DFT results

Calculations on the recoil ejection of Al from the surface of initially clean Al(110) surface with O at a coverage of 1.1 × 10¹⁴ cm⁻² (kick along the outward normal to the Al atom, which has 6 Al-Al and 1 Al-O bonds to the surface and lies 0.43 Å below the highest atom, 0.90 nm² cell at 0 K, one trajectory after a recoil of 5.551 eV) with r2SCAN molecular dynamics yield a vertical rise Δz of Al at 8.53 fs of 0.53 Å, a vertical rise Δz of Al at 17.57 fs of 1.07 Å, a vertical rise Δz of Al at 25.48 fs of 1.52 Å, a vertical rise Δz of Al at 35.68 fs of 2.05 Å, a vertical rise Δz of Al at 47.13 fs of 2.58 Å and a vertical rise Δz of Al at 58.12 fs of 3.01 Å.